Computed values

## Y-for-Hf substitution in amorphous HfO2 and amorphous SiO2 sandwiched between TiN(001) electrodes with 1.7 extra O per nm², 2.6 Å from the electrode's outer plane at interface 1 (with the amorphous HfO2), at a site bonded to 1 N + 6 O, 8.6×10¹³ per cm²
LAK results
remark: one site in one model; includes a wider rearrangement of the stack; only its sign was checked against measurements
change in electron barrier height, ΔΦB,n (positive = higher EWF): -0.07 eV

## F interstitial in a TiN(001)/monoclinic HfO2(010)/TiN(001) stack containing 3.7 additional O per nm², 2.3 Å inside the electrode from interface 1, 9.4×10¹³ per cm²
GGA-PBEsol results
remark: one site in one model; the defect moves or rebonds away from this site; another form of the defect shifts it differently; only its sign was checked against measurements
change in electron barrier height, ΔΦB,n (positive = higher EWF): -0.23 eV